DFT results

We ran DFT-r2SCAN on Re$_4$As$_5$S$_4$ (F$\bar{4}$3m, no. 216) and found that its formation energy per atom is -0.40 eV per atom. When BaSr$_5$O$_6$ (C2/m, no. 12) is calculated with r2SCAN+rVV10, the formation energy per atom is -2.99 eV per atom. When YScO3 (P63cm) is calculated with DFT-r2SCAN, the formation energy per atom is -3.84 eV per atom. We ran r2SCAN+U on K$_2$CeMnO$_4$ (P2/c, no. 13) and found that its formation energy per atom is -2.49 eV per atom. We ran DFT-r2SCAN on Ba$_6$Ga$_2$O$_8$(O$_2$) (I4/m, no. 87) and found that its formation energy per atom is -2.55 eV per atom. When Zr$_{23}$S$_{32}$ (P1, no. 1) is calculated with DFT-r2SCAN, the formation energy per atom is -1.81 eV per atom. When Sc$_2$CoAgSn$_2$ (P3m1, no. 156) is calculated with r2SCAN+rVV10, the formation energy per atom is -0.47 eV per atom. When Zn$_2$SiTe$_4$ (I$\bar{4}$, no. 82) is calculated with vdW-DF3-opt2, the formation energy per atom is -0.23 eV per atom.